1. the reaction CH3OH* → CH3* + OH* on Si-terminated HfSi(210) (axes b < c < a): optB88-vdW//rev-vdW-DF2 (remark: not checked against measurements) reaction energy (each species adsorbed separately) -0.80 eV
2. formation of 2 OH* from H2O* and O* on the Al/Ru-terminated (110) facet of RuAl: r2SCAN+rVV10//rev-vdW-DF2 (remark: not checked against measurements; the slab's lower magnetic state isn't used) reaction energy (each species adsorbed separately) -0.21 eV
3. reaction Rh(Cp)* → Rh(cyclo[CCHCHCHCH])* + H* on Al/Rh-terminated RhAl(110) precovered with 3.0 Cl per nm², 1.01 nm² cell: rev-vdW-DF2 (remark: this method puts whole depositions too far uphill) reaction energy (each species adsorbed separately) 0.35 eV
4. reaction OCHCH2CO* + O* → OCCH2CO* + OH* on the Ir(100) surface: rev-vdW-DF2 (remark: not checked against measurements) reaction energy (each species adsorbed separately) -0.55 eV
5. reaction Rh(cyclo[CCH2CH2CHCHCH2CH2CH])(EtCp)* → Rh(EtCp)* + cyclo[CCH2CH2CHCHCH2CH2CH]* on Rh(100): RPBE//rev-vdW-DF2 (remark: this method puts whole depositions too far uphill; an adsorbate's ring lies on the surface, and has nearly left its metal) reaction energy (each species adsorbed separately) -0.63 eV
6. surface reaction Ti(CH3)(ads) + H(ads) → Ti(ads) + CH4(ads) on Ti5Si3(0001), Si/Ti-terminated: RPBE//rev-vdW-DF2 (remark: this method puts whole depositions too far uphill; the program warned about an electronic state) reaction energy (each species adsorbed separately) 1.05 eV
7. the reaction Al(dmap)I2* → AlI2* + dmap* on Al/Cu-terminated η2-CuAl(001) (axes b < c < a), dmap: 1-dimethylamino-2-propoxide: RPBE//rev-vdW-DF2 (remark: this method puts whole depositions too far uphill) reaction energy (each species adsorbed separately) 0.32 eV
8. the reaction SiH3CH3* → SiH2CH3* + H* on Ni/Si-terminated NiSi(111) precovered with 8.6 CO per nm², 1.16 nm² cell: r2SCAN+rVV10//rev-vdW-DF2 (remark: not checked against measurements; the surface itself rearranges; the layer rearranges into a higher form than its reference, and a lower one may exist) reaction energy (each species adsorbed separately) -0.16 eV
9. silanol-terminated SiO2(101) in the α-cristobalite structure, αOH = 4.9 OH/nm² (single silanols only), reaction O-Co(C5H5)* + N2H4 → O-Co(NHNH2)* + CpH (co-reactant's ligand exchange; following O-H* + CoCp2 → O-Co(C5H5)* + CpH; the grafted Co is bonded to one O and one OH of the surface), 1.63 nm² cell: rev-vdW-DF2//r2SCAN+rVV10 (remark: not checked against measurements; its electronic state is in doubt; other bonds change too; the reference surface isn't in its lowest form) reaction energy (from the separated reactants to the separated products) 0.71 eV, desorption energy of the gaseous product 1.67 eV
10. surface reaction SiH3CH3(ad) → CH3(ad) + SiH3(ad) on Si-terminated MoSi2(10-11) (hexagonal phase): RPBE//rev-vdW-DF2 (remark: not checked against measurements) reaction energy (each species adsorbed separately) -0.42 eV
11. reaction Si2H6* → 2 SiH3* on Ru/Si-terminated CsCl-type RuSi(110) precovered with 14.4 Si per nm², 0.97 nm² cell: rev-vdW-DF2 (remark: not checked against measurements; the surface itself rearranges) reaction energy (each species adsorbed separately) -0.62 eV
12. surface reaction CCHCHC(ads) → CHCHC(ads) + C(ads) on oxygen-covered Ru(0001) (9.8 O atoms/nm²), 1.02 nm² cell: rev-vdW-DF2 (remark: not checked against measurements) reaction energy (each species adsorbed separately) 1.39 eV